With r2SCAN+rVV10, we obtain for P21/c Pd7Se2(001) on P-43m Cu3TaSe4(100) (remark: this method failed a lab check: work of separation) a work of separation of 1.29 J/m².
With r2SCAN+rVV10, we obtain for a BeSe (110) (F4̄3m)/BeSiN₂ (010) (Pna2₁) junction a work of separation of 0.917 J/m², a shortest distance across of 1.67 Å and an interface dipole of 0.211 eV.
With r2SCAN+rVV10, we obtain for I-42d CuInSe2(110) on I-42d CuInS2(110) a work of separation of 1.22 J/m², a shortest distance across of 2.23 Å and an interface dipole of 0.00701 eV.
With r2SCAN+rVV10, we obtain for an Ag₂ZnSiS₄ (010) (Pc)/Ag₃AsS₄ (010) (Pmn2₁) junction a work of separation of 0.688 J/m², a shortest distance across of 2.40 Å and an interface dipole of 0.252 eV.
With r2SCAN+rVV10, we obtain for a BaZnOS (010) (Cmcm)/TlI (010) (Cmcm) junction a work of separation of 0.328 J/m², a shortest distance across of 2.91 Å and an interface dipole of 0.516 eV.
Calculations on a LaCu₂ (0001) (P6/mmm)/PbO (100) (Pbcm) junction with r2SCAN+rVV10 (remark: this method failed a lab check: work of separation) yield a work of separation of 0.710 J/m².
With r2SCAN+rVV10, we obtain for F-43m TiPtSn(100) on P213 FeSi(100), fit 2 a work of separation of 3.18 J/m², a shortest distance across of 2.35 Å and an interface dipole of -0.0801 eV.
With r2SCAN+rVV10, we obtain for an InTaO₄ (110) (P2/c)/InP (110) (F4̄3m) junction a work of separation of 0.668 J/m², a shortest distance across of 2.16 Å and an interface dipole of 0.199 eV.
Calculations on a CsS (011) (Immm)/BN (0001) (P6₃/mmc) junction with r2SCAN+rVV10 yield a work of separation of 0.230 J/m², a shortest distance across of 3.35 Å and an interface dipole of -0.292 eV.
Calculations on a ZrO₂ (210) (Pca2₁)/LaNbO₄ (010) (C2/c) junction with r2SCAN+rVV10 yield a work of separation of 1.65 J/m², a shortest distance across of 2.15 Å and an interface dipole of -0.00711 eV.
Calculations on a Cu₃VS₄ (110) (P4̄3m)/GaSb (110) (F4̄3m) junction with r2SCAN+rVV10 yield a work of separation of 0.718 J/m², a shortest distance across of 2.39 Å and an interface dipole of -0.0474 eV.
Calculations on a Pt₂B (0001) (P6₃/mmc)/Rb₂Se₃ (110) (Cmc2₁) junction with r2SCAN+rVV10 (remark: this method failed a lab check: work of separation) yield a work of separation of 0.989 J/m².
Calculations on a SiO₂ (001) (P4₃2₁2)/HfZrO₄ (001) (P1̄) [baddeleyite (001)] junction with r2SCAN+rVV10 yield a work of separation of 2.82 J/m², a shortest distance across of 1.62 Å and an interface dipole of 0.678 eV.
With r2SCAN+rVV10, we obtain for Mo (110) deposited on rock salt-type BaO (001) (remark: this method failed a lab check: a work of adhesion's change between two substrates) a work of separation of 1.23 J/m², a work of adhesion (at most twice the metal's surface energy) of 1.23 J/m² and a contact angle of 130 degrees.
With r2SCAN+rVV10, we obtain for P21/m TiS3(101) on Ia-3 In2O3(100), fit 2 a work of separation of 0.785 J/m², a shortest distance across of 1.94 Å and an interface dipole of -0.548 eV.
Calculations on a Na (110) (Im3̄m)/CoSi (100) (P2₁3) junction, fit 4 with r2SCAN+rVV10 yield a work of separation of 1.38 J/m², a shortest distance across of 2.79 Å and a contact potential of -1.68 eV.
With r2SCAN+rVV10, we obtain for Fm-3m NbN(100) on R-3m CaGa2As2(11-20) (remark: this method failed a lab check: work of separation) a work of separation of 1.27 J/m².
Calculations on a Hf (0001) (P6₃/mmc)/Ra (100) (Im3̄m) junction, fit 3 with r2SCAN+rVV10 yield a work of separation of 1.34 J/m², a shortest distance across of 3.12 Å and a contact potential of 2.26 eV.
With r2SCAN+rVV10, we obtain for an Ag (111) (Fm3̄m)/ZnS (111)A (F4̄3m) junction (remark: this method failed a lab check: work of separation) a work of separation of 0.896 J/m².
With r2SCAN+rVV10, we obtain for a PbSb₂O₆ (112̄0) (P3̄1m)/CuGaS₂ (103) (I4̄2d) junction a work of separation of 1.32 J/m², a shortest distance across of 1.70 Å and an interface dipole of -1.14 eV.
Calculations on a Bi₄Si₃O₁₂ (110) (I4̄3d)/PbSe (110) (Fm3̄m) junction with r2SCAN+rVV10 yield a work of separation of 0.511 J/m², a shortest distance across of 2.34 Å and an interface dipole of -0.00600 eV.
Calculations on a GeF₂ (011) (P2₁2₁2₁)/NaI (100) (Fm3̄m) junction with r2SCAN+rVV10 yield a work of separation of 0.328 J/m², a shortest distance across of 2.27 Å and an interface dipole of 0.0708 eV.
With r2SCAN+rVV10, we obtain for Pm-3m Cu3Au(111) on C2/c CaAl4O7(100) (remark: this method failed a lab check: work of separation) a work of separation of 0.828 J/m².
With r2SCAN+rVV10, we obtain for a Hf₃Si₂ (110) (P4/mbm)/ZrO₂ (101) (P4₂/nmc) junction, fit 3 (remark: this method failed a lab check: work of separation) a work of separation of 2.38 J/m².
With r2SCAN+rVV10, we obtain for a KYS₂ (0001) (R3̄m)/Ta₃N₅ (001) (Cmcm) junction a work of separation of 0.729 J/m², a shortest distance across of 2.64 Å and an interface dipole of -3.34 eV.
Calculations on a MnPt (101) (P4/mmm)/MnIr (101) (P4/mmm) junction with r2SCAN+rVV10 yield a work of separation of 4.79 J/m², a shortest distance across of 2.66 Å and a contact potential of 0.102 eV.
Calculations on a NbIr (110) (P4/mmm)/HfN (100) (Fm3̄m) junction with r2SCAN+rVV10 yield a work of separation of 3.37 J/m², a shortest distance across of 2.19 Å and a contact potential of 2.54 eV.
Calculations on a ScPt (110) (Pm3̄m)/ScAs (100) (Fm3̄m) junction with r2SCAN+rVV10 yield a work of separation of 1.68 J/m², a shortest distance across of 2.58 Å and a contact potential of -0.648 eV.
Calculations on a Pd₂₀Te₇ (112̄0) (R3̄)/ZrO₂ (001) (P4₂/nmc) junction with r2SCAN+rVV10 (remark: this method failed a lab check: work of separation) yield a work of separation of 0.689 J/m².
With r2SCAN+rVV10, we obtain for a Ca (111) (Fm3̄m)/NbSi₂ (101̄1) (P6₂22) junction a work of separation of 2.24 J/m², a shortest distance across of 2.78 Å and a contact potential of -2.08 eV.
With r2SCAN+rVV10, we obtain for an InSb (110) (F4̄3m)/Li₂S (110) (Fm3̄m) junction a work of separation of 0.259 J/m², a shortest distance across of 2.76 Å and an interface dipole of 0.418 eV.
Calculations on F-43m CdS(100) on Cmce Ba2PdF6(100), fit 2 with r2SCAN+rVV10 yield a work of separation of 0.970 J/m², a shortest distance across of 2.26 Å and an interface dipole of -0.0112 eV.